Simulation summary

PBEsol (partly with r2SCAN force constants) + T-matrix and Boltzmann transport run on β-Ga2O3 (C2/m), vacancy on O's site, threefold (two tetrahedral Ga neighbors) O site, charge +2, no free-carrier scattering, 1e20 defects/cm³, axes b < c < a (remark: the same calculation in r2SCAN missed its lab check on dopants that give free carriers; the defect's scattering is probably a little low; a lower structure may have been missed; this charge state may not be the stable one) finished: lattice contribution to the thermal conductivity parallel to a at 300 K = 9.92 W m⁻¹ K⁻¹, phonon thermal conductivity in the b direction at 300 K = 15.0 W m⁻¹ K⁻¹, phonon thermal conductivity normal to the (001) plane at 300 K = 12.6 W m⁻¹ K⁻¹